Computed values

We ran DFT (PBEsol) on RuCoSi2 (P21) (+2.4% shear strain between [010] and [100]) and found that its density of electronic states g(E) within roughly 0.2 eV on either side of the Fermi level is 0.614 states/eV per atom, its spin polarization around the Fermi energy is -11.76 %, its highest spin moment of any atom is 0.542 μB, its strain energy Es is 2.528 meV per atom and its tangential stress is 2.779 GPa.
We ran WC on AlAsBSb (R3m) and found that its density of electronic states g(E) within roughly 0.2 eV on either side of the Fermi level is 0.234 states/eV per atom and its average electron speed at the Fermi level is 4.962 10⁵ m/s.
When AgI6K2W (Fm-3m) is calculated with DFT (PBEsol), the density of electronic states g(E) within roughly 0.2 eV on either side of the Fermi level is 1.069 states/eV per atom.
We ran r2SCAN+rVV10 on Cu3Ti-type Cu3Sn (+2.4% (001) biaxial strain, out-of-plane dimension fixed) and found that its density of electronic states g(E) within roughly 0.2 eV on either side of the Fermi level is 0.257 states/eV per atom, its strain energy Es is 13.35 meV per atom and its mean in-plane normal stress in the tension-positive convention is 6.115 GPa.
When LaMnRuSi2 (I-4m2) (+1.5% [100] uniaxial strain) is calculated with DFT-LDA, the density of electronic states g(E) within roughly 0.2 eV on either side of the Fermi level is 0.739 states/eV per atom, the spin polarization around the Fermi energy is -29.75 % and the highest spin moment of any atom is 2.238 μB.
We ran DFT-LDA on Hg2SeTe (R-3m) and found that its density of electronic states g(E) within roughly 0.2 eV on either side of the Fermi level is 0.574 states/eV per atom and its average electron speed at the Fermi level is 6.696 10⁵ m/s.
We ran r2SCAN meta-GGA on MoTi (R-3m) and found that its density of electronic states g(E) within roughly 0.2 eV on either side of the Fermi level is 1.141 states/eV per atom and its average electron speed at the Fermi level is 4.280 10⁵ m/s.
We ran LAK on Cd2SeTe (R-3m) and found that its density of electronic states g(E) within roughly 0.2 eV on either side of the Fermi level is 0.180 states/eV per atom and its average electron speed at the Fermi level is 4.425 10⁵ m/s.